Calculations on the (110) surface of rock-salt TaC (Fm-3m) (7.9 Å film) with PBE yield a surface energy of 3.3 J m⁻². When TaC (phase not stated) is measured, the mean surface energy is 1.29 J/m² (1373 K).